Al15NbTa2Zr2 [P4/mmm, No. 123], partner: Al(001) | r²SCAN+rVV10 | W_ad on Al(001) (r²SCAN+rVV10): 4.09 J/m²
Ga2Y [P6/mmm, No. 191], partner: Al(001), face: (1 0 0) | r²SCAN+rVV10 | W_ad on Al(001) (r²SCAN+rVV10): 2.96 J/m²
Al8CuZr2 [P4/mmm, No. 123], partner: Al(001) | r²SCAN+rVV10 | W_ad on Al(001) (r²SCAN+rVV10): 3.06 J/m²
SnHfCa2O6 [P2_1/c, No. 14], partner: Al(001) | r²SCAN+rVV10 | W_ad on Al(001) (r²SCAN+rVV10): 1.79 J/m² | r2SCAN+rVV10 wetting ratio with Al(001): 0.73
ordered Hf0.2Zr0.8Ta0.4Nb0.6Al6 [I4mm, No. 107] | r²SCAN+rVV10 | W_ad on Al(001) (r²SCAN+rVV10): 3.85 J/m²
Ga3CuY [I4mm, No. 107], partner: Al(001), face: (0 0 1) | r²SCAN+rVV10 | W_ad on Al(001) (r²SCAN+rVV10): 2.72 J/m² | r2SCAN+rVV10 wetting ratio with Al(001): 1.11
LaOBr [P4/nmm, No. 129], partner: Al(001) | r²SCAN+rVV10 | W_ad on Al(001) (r²SCAN+rVV10): 0.21 J/m²